DFT results

| compound | symmetry | system | method | result |
|---|---|---|---|---|
| La2Si2O7 | C2/m | N substituting for O (site 1 of 3), 1 in 21 | DFT-PBEsol | theoretical max. energy gap near E_F 3.204 eV; theoretical E_LUMO − E_HOMO 0.884 eV |
| MgLaNO | Pmc2₁ | - | HISS | theoretical max. energy gap near E_F 2.520 eV; theoretical E_LUMO − E_HOMO 2.520 eV |
| ordered LiMg₀.₅Zn₀.₅N | R3m | neutral magnesium vacancy, 24 atoms/cell | DFT-PBEsol | theoretical max. energy gap near E_F 1.564 eV; theoretical E_LUMO − E_HOMO 0.000 eV |
| yttrium indium aluminum nitride YInAlN₃ | P2₁ | neutral aluminum vacancy, 36 atoms/cell | DSH | theoretical max. energy gap near E_F 2.176 eV; theoretical E_LUMO − E_HOMO 2.176 eV; total spin magnetic moment of the cell 3 μ_B; largest local magnetic moment (spin contribution) 0.772 μ_B |